bare Mo(110) surface, reaction MoF6 → MoF6* (between the inhibitors) at a full inhibitor layer of butanal (bound by butanal → C4H7O* + ½ H2; 5.9 per nm²), less one molecule per cell,, in-plane cell area 1.54 nm² by rev-vdW-DF2//r2SCAN+rVV10 (remark: not checked against measurements; the top may be a constrained point on the way into the layer) → transition-state energy referenced to the reactants at infinite separation -0.77 eV
bare Ru(0001) surface, reaction [C4H10O3Si]* + Ru(tmm)(CO)3 → [C4H10O3Si]Ru(tmm)(CO)2* + CO (Ru(tmm)(CO)3 = tricarbonyl(trimethylenemethane)ruthenium) at a full inhibitor layer of butyltrihydroxysilane (bound by Si(nBu)(OH)3 → SiC4H11O3* + ½ H2; 5.1 per nm²), less one molecule per cell,, in-plane cell area 1.57 nm² by r2SCAN+rVV10 (remark: not checked against measurements; the reference layer relaxed to a lower form) → transition-state energy referenced to the reactants at infinite separation 1.51 eV, transition-state energy relative to the adsorbed state 2.07 eV, ΔE_rxn (separated reactants → adsorbed products) 1.32 eV, ΔE, separated reactants → separated products 1.42 eV
bare CoSi₂(111) with the surface stacking sequence Si/Co/Si, reaction [C4H9S]* + HfCl4 → Cl* + [C4H9S]HfCl3 at a full inhibitor layer of butanethiol (bound by BuSH → C4H9S* + H*; 3.6 per nm²), less one molecule per cell,, in-plane cell area 1.10 nm² by r2SCAN+rVV10 (remark: not checked against measurements) → transition-state energy referenced to the reactants at infinite separation -0.34 eV, transition-state energy relative to the adsorbed state 0.31 eV, ΔE_rxn (separated reactants → adsorbed products) -0.45 eV, ΔE, separated reactants → separated products 1.22 eV
amorphous HfO₂ surface bearing 6.7 OH groups per nm², reaction [CHO2]* + Hf(NMe2)4 → NMe2* + [CHO2]Hf(NMe2)3* (Hf(NMe2)4 = tetrakis(dimethylamido)hafnium) at a full inhibitor layer of HCOOH (bound by HCOOH + OH* → CHO2* + H2O; 6.7 per nm²), less one molecule per cell,, in-plane cell area 1.19 nm² by optB88-vdW//r2SCAN+rVV10 (remark: not checked against measurements; from a constrained structure, not a true saddle; one patch of a glass that a learned potential made) → transition-state energy referenced to the reactants at infinite separation -1.30 eV
bare Ir(111) surface, reaction Ru(tmm)(CO)3 → C7H5O3Ru* + H* (by C-H scission; Ru(tmm)(CO)3 = tricarbonyl(trimethylenemethane)ruthenium) at a full inhibitor layer of aniline (bound by aniline → aniline*; 1.3 per nm²), less one molecule per cell,, in-plane cell area 1.59 nm² by rev-vdW-DF2//r2SCAN+rVV10 (remark: not checked against measurements) → transition-state energy referenced to the reactants at infinite separation -2.71 eV, transition-state energy relative to the adsorbed state 0.08 eV, shift of the transition-state energy by the inhibitor, inhibited less uninhibited surface, each at its best site -0.42 eV, ΔE_rxn (separated reactants → adsorbed products) -3.20 eV
amorphous Al₂O₃ surface bearing 7.2 OH groups per nm², reaction Mo(CO)6 → Mo(CO)5* + CO at a full inhibitor layer of trimethoxy(phenyl)silane (bound by SiPh(OMe)3 + H* → SiC8H11O2* + CH4O; 1.8 per nm²), less one molecule per cell,, in-plane cell area 1.11 nm² by HSE06-D3(BJ)//r2SCAN+rVV10 (remark: not checked against measurements; one patch of a glass that a learned potential made; the slab has a lower form) → transition-state energy referenced to the reactants at infinite separation 0.40 eV, transition-state energy relative to the adsorbed state 1.26 eV, ΔE_rxn (separated reactants → adsorbed products) -0.18 eV, ΔE, separated reactants → separated products -0.13 eV
hydroxylated wurtzite ZnO(0001), with 5.6 bridging OH per nm², reaction HfCl4 → HfCl3* + Cl* at a full inhibitor layer of butanethiol (bound by BuSH + OH* → C4H9S* + H2O; 5.5 per nm²), 1.44 nm² cell by optB88-vdW//r2SCAN+rVV10 (remark: not checked against measurements; a higher saddle may lie on the way; an unconfirmed saddle; other bonds change too; the polar slab has an unscreened field) → transition-state energy referenced to the reactants at infinite separation 2.09 eV, transition-state energy relative to the adsorbed state 2.54 eV
bare Cu(111) surface, reaction [C4H10O3Si]H* + Ru(EtCp)2 → [C4H10O3Si]Ru(EtCp)* + EtCpH (Ru(EtCp)2 = bis(ethylcyclopentadienyl)ruthenium) at a full inhibitor layer of butyltrihydroxysilane (bound by Si(nBu)(OH)3 → SiC4H11O3* + ½ H2; 5.4 per nm²), less one molecule per cell,, in-plane cell area 1.48 nm² by r2SCAN+rVV10 (remark: not checked against measurements; from a constrained structure, not a true saddle; the reference layer relaxed to a lower form) → transition-state energy referenced to the reactants at infinite separation 4.22 eV, transition-state energy relative to the adsorbed state 4.78 eV
bare W(110) surface, reaction [C4H9S]* + SiH2(NEt2)2 → NEt2* + [C4H9S]SiH2(NEt2) (SiH2(NEt2)2 = bis(diethylamino)silane) at a full inhibitor layer of butanethiol (bound by BuSH → C4H9S* + ½ H2; 6.1 per nm²), in-plane cell area 1.48 nm² by optB88-vdW//r2SCAN+rVV10 (remark: not checked against measurements; from a constrained structure, not a true saddle) → transition-state energy referenced to the reactants at infinite separation 8.96 eV, transition-state energy relative to the adsorbed state 9.62 eV
pristine TiN(100), reaction [C4H9S]* + AlHMe2 → Me* + [C4H9S]AlHMe (AlHMe2 = hydridodimethylaluminium) at a full inhibitor layer of butanethiol (bound by BuSH → C4H9S* + ½ H2; 5.6 per nm²), in-plane cell area 1.78 nm² by rev-vdW-DF2//r2SCAN+rVV10 (remark: not checked against measurements; other bonds change too; the reference layer relaxed to a lower form; the top may be a constrained point on the way into the layer) → transition-state energy referenced to the reactants at infinite separation 0.97 eV
amorphous SiO2 with 4.1 OH per nm², reaction RuCpEt(CO)2 → Ru(C5H5)Et(CO)* + CO (RuCpEt(CO)2 = dicarbonyl(cyclopentadienyl)(ethyl)ruthenium) at a full inhibitor layer of acetic acid (bound by AcOH + OH* → C2H3O2* + H2O; 3.4 per nm²), less one molecule per cell,, 1.45 nm² cell by optB88-vdW//r2SCAN+rVV10 (remark: not checked against measurements; an unconfirmed saddle; one patch of a glass that a learned potential made; the slab has a lower form) → transition-state energy referenced to the reactants at infinite separation 1.29 eV, transition-state energy relative to the adsorbed state 2.20 eV, shift of the transition-state energy by the inhibitor, inhibited less uninhibited surface, each at its best site 0.27 eV
a-Si₃N₄ with an areal density of 4.3 per nm² for NH₂ and 4.3 per nm² for NH, reaction N-H* + SiCl4 → N-SiCl3* + HCl, in-plane cell area 1.16 nm² by rev-vdW-DF2//r2SCAN+rVV10 (remark: r2SCAN+rVV10 missed its lab check on barriers; a lower path may exist; an adduct forms first, over the path's highest saddle; its edge-sharing tetrahedra may be unusually reactive; one patch of a glass that a learned potential made; the slab has a lower form) → transition-state energy (relative to the separated reactants, after an earlier step) -0.33 eV, transition-state energy of an earlier step on adsorption (relative to the separated reactants) -0.19 eV
amorphous MoO3 with 4.1 OH per nm² (a model of molybdenum's native oxide), carrying the product of O-H* + Mo(NMe2)4 → O-Mo(NMe2)3* + HNMe2, reaction Mo(NMe2)3* + H2 → MoH(NMe2)2* + HNMe2, in-plane cell area 1.46 nm² by rev-vdW-DF2//r2SCAN+rVV10 (remark: not checked against measurements; a spin crossing wasn't calculated; its electronic state is in doubt; one patch of a glass that a learned potential made; the precursor's own reaction is doubtful) → transition-state energy referenced to the reactants at infinite separation 0.84 eV